Calculated properties

- TiSn3S7Se (R3m): LAK (remark: doubtful: it includes the strain energy of another functional's geometry) heat of formation -0.7 eV atom⁻¹
- hexagonal AlNiPdTi (P-6m2, no. 187): PET-OMat-S (machine-learned potential) heat of formation -0.6 eV atom⁻¹
- orthorhombic GaAg7 (Fmmm, no. 69): r2SCAN heat of formation 0.0 eV atom⁻¹
- SrCaCuO2F2 (Cmcm): r2SCAN heat of formation -2.9 eV atom⁻¹